DFT results

formula; system; functional; remark; shortest bond from adsorbate C to surface W [Å]
W(CO)6 on θ = 0.5 ML O (threefold hollows, 2×1) on W(110); intact molecule, surface coverage 0.88 nm^-2; rev-vdW-DF2; at best metastable, as a reacted form is lower in r2SCAN+rVV10; 2.17